| Compound | Space group | Functional | Calculated band gap [eV] |
|---|---|---|---|
| W4NiGaC2 | P-6m2 | HSE12s | 0.00 |